DFT results

Crystal  Method  Remark  Result
film of Ag2SeO4(011) (Fddd) on BaTiO3(11-20) (R3m)  r2SCAN+rVV10  -  work of separation 1.33 J/m²; shortest distance across 2.31 Å; interface dipole -0.304 eV
film of SrS2(112) (I4/mcm) on MoS2(0001) (P6_3/mmc)  r2SCAN+rVV10  -  work of separation 0.430 J/m²; shortest distance across 2.95 Å; interface dipole -0.578 eV
film of V3B2(100) (P4/mbm) on SrGa4O7(100) (C2/c)  r2SCAN+rVV10  this method failed a lab check: work of separation  work of separation 3.37 J/m²
film of SiGe(110) (F-43m) on GaSb(110) (F-43m)  r2SCAN+rVV10  -  work of separation 1.34 J/m²; shortest distance across 2.41 Å
film of Nb5Ge3(101) (I4/mcm) on LaNbO4(010) (C2/c)  r2SCAN+rVV10  this method failed a lab check: work of separation  work of separation 1.35 J/m²
film of NdSe(100) (Fm-3m) on TaN(100) (Fm-3m)  r2SCAN+rVV10  -  work of separation 1.17 J/m²; shortest distance across 2.54 Å; contact potential -0.572 eV
I4/m Zr5Te4(110) on P-3m1 Sb2Te(0001)  r2SCAN+rVV10  -  work of separation 0.586 J/m²; shortest distance across 2.93 Å; contact potential -0.843 eV
film of CaO(100) (Fm-3m) on K2PtCl4(001) (P4/mmm)  r2SCAN+rVV10  -  work of separation 0.255 J/m²; shortest distance across 2.50 Å; interface dipole 1.66 eV
film of Co(100) (Fm-3m) on ZnAs2(100) (P2_1/c)  r2SCAN+rVV10  this method failed a lab check: work of separation  work of separation 1.84 J/m²
film of YB4(100) (P4/mbm) on CaGeN2(110) (I-42d)  r2SCAN+rVV10  this method failed a lab check: work of separation  work of separation 2.49 J/m²
film of CoF2(100) (P4_2/mnm) on Si(110) (Fd-3m)  r2SCAN+rVV10  -  work of separation 1.44 J/m²; shortest distance across 1.70 Å; interface dipole -0.367 eV
Fm-3m RbH(100) on I4/mmm K2HgO2(001)  r2SCAN+rVV10  -  work of separation 0.206 J/m²; shortest distance across 2.74 Å; interface dipole 0.612 eV